When Au₃Bi in R3̄m, #166 is calculated with DFT (r2SCAN), the imaginary part of the interband dielectric function at 0.5 eV is 64, the imaginary part of the interband dielectric function at 0.75 eV is 45, the imaginary part of the interband dielectric function at 1 eV is 34, the imaginary part of the interband dielectric function at 1.25 eV is 38, the imaginary part of the interband dielectric function at 1.5 eV is 35 and the imaginary part of the interband dielectric function at 2 eV is 29.
We ran DFT (r2SCAN) on Ni4BP in C2/c and found that its imaginary part of the interband dielectric function at 0.5 eV is 62, its imaginary part of the interband dielectric function at 0.75 eV is 35, its imaginary part of the interband dielectric function at 1 eV is 25, its imaginary part of the interband dielectric function at 1.25 eV is 25, its imaginary part of the interband dielectric function at 1.5 eV is 22 and its imaginary part of the interband dielectric function at 2 eV is 18.
When CsCl-type MgYb is calculated with DFT (r2SCAN), the imaginary part of the interband dielectric function at 3 eV is 6.4 and the imaginary part of the interband dielectric function at 5 eV is 2.0.
We ran DFT (r2SCAN) on Fe₂MnTi in P4/mmm, #123 and found that its imaginary part of the interband dielectric function at 0.5 eV is 42, its imaginary part of the interband dielectric function at 0.75 eV is 32, its imaginary part of the interband dielectric function at 1 eV is 34, its imaginary part of the interband dielectric function at 1.25 eV is 29, its imaginary part of the interband dielectric function at 1.5 eV is 27 and its imaginary part of the interband dielectric function at 2 eV is 24.
We ran DFT (r2SCAN) on TeTi₂ in Cmcm, #63 and found that its imaginary part of the interband dielectric function at 0.5 eV is 45, its imaginary part of the interband dielectric function at 0.75 eV is 43, its imaginary part of the interband dielectric function at 1 eV is 36, its imaginary part of the interband dielectric function at 1.25 eV is 28, its imaginary part of the interband dielectric function at 1.5 eV is 26 and its imaginary part of the interband dielectric function at 2 eV is 20.
When Bi₂CeO₄Te in P4/mmm, #123 is calculated with r²SCAN+U, the imaginary part of the interband dielectric function at 0.5 eV is 2.0, the imaginary part of the interband dielectric function at 0.75 eV is 3.0, the imaginary part of the interband dielectric function at 1 eV is 3.0, the imaginary part of the interband dielectric function at 1.25 eV is 3.9, the imaginary part of the interband dielectric function at 1.5 eV is 3.4 and the imaginary part of the interband dielectric function at 2 eV is 5.7.
We ran DFT (r2SCAN) on AgBa₂Pt₄Zn₃ in P4̄m2, #115 and found that its imaginary part of the interband dielectric function at 3 eV is 12 and its imaginary part of the interband dielectric function at 5 eV is 4.9.
When La₂PdRhZn in P2₁/m, #11 is calculated with DFT (r2SCAN), the imaginary part of the interband dielectric function at 0.5 eV is 75, the imaginary part of the interband dielectric function at 0.75 eV is 50, the imaginary part of the interband dielectric function at 1 eV is 35, the imaginary part of the interband dielectric function at 1.25 eV is 25, the imaginary part of the interband dielectric function at 1.5 eV is 21 and the imaginary part of the interband dielectric function at 2 eV is 17.
We ran DFT (r2SCAN) on AgAl₂Pd₉ in P4/mmm, #123 and found that its imaginary part of the interband dielectric function at 0.5 eV is 121, its imaginary part of the interband dielectric function at 0.75 eV is 69, its imaginary part of the interband dielectric function at 1 eV is 37, its imaginary part of the interband dielectric function at 1.25 eV is 27, its imaginary part of the interband dielectric function at 1.5 eV is 25 and its imaginary part of the interband dielectric function at 2 eV is 20.
When MgRhSi in Pnma is calculated with DFT (r2SCAN), the imaginary part of the interband dielectric function at 0.5 eV is 49, the imaginary part of the interband dielectric function at 0.75 eV is 33, the imaginary part of the interband dielectric function at 1 eV is 18, the imaginary part of the interband dielectric function at 1.25 eV is 21, the imaginary part of the interband dielectric function at 1.5 eV is 28 and the imaginary part of the interband dielectric function at 2 eV is 17.
We ran DFT (r2SCAN) on Ag₂MgY₃ in P4/mmm, #123 and found that its imaginary part of the interband dielectric function at 0.5 eV is 64, its imaginary part of the interband dielectric function at 0.75 eV is 46, its imaginary part of the interband dielectric function at 1 eV is 25, its imaginary part of the interband dielectric function at 1.25 eV is 16, its imaginary part of the interband dielectric function at 1.5 eV is 14 and its imaginary part of the interband dielectric function at 2 eV is 11.
We ran DFT (r2SCAN) on Sb₁₈Zr₁₁ in I4̄2d, #122 and found that its imaginary part of the interband dielectric function at 3 eV is 19 and its imaginary part of the interband dielectric function at 5 eV is 12.
We ran DFT (r2SCAN) on Bi₂NTi₆ in P3̄m1, #164 and found that its imaginary part of the interband dielectric function at 3 eV is 12 and its imaginary part of the interband dielectric function at 5 eV is 11.
We ran DFT (r2SCAN) on Al₃Ca₃Ga₈ in Immm, #71 and found that its imaginary part of the interband dielectric function at 0.5 eV is 77, its imaginary part of the interband dielectric function at 0.75 eV is 51, its imaginary part of the interband dielectric function at 1 eV is 38, its imaginary part of the interband dielectric function at 1.25 eV is 34, its imaginary part of the interband dielectric function at 1.5 eV is 31 and its imaginary part of the interband dielectric function at 2 eV is 32.
When Ag₅PS₄Te₂ in Amm2, #38 is calculated with DFT (r2SCAN), the imaginary part of the interband dielectric function at 0.5 eV is 16, the imaginary part of the interband dielectric function at 0.75 eV is 2.7, the imaginary part of the interband dielectric function at 1 eV is 1.3, the imaginary part of the interband dielectric function at 1.25 eV is 1.5, the imaginary part of the interband dielectric function at 1.5 eV is 4.1 and the imaginary part of the interband dielectric function at 2 eV is 7.2.
When Ba₂Ir₃PtSb₄ in P4̄m2, #115 is calculated with DFT (r2SCAN), the imaginary part of the interband dielectric function at 3 eV is 7.0 and the imaginary part of the interband dielectric function at 5 eV is 7.9.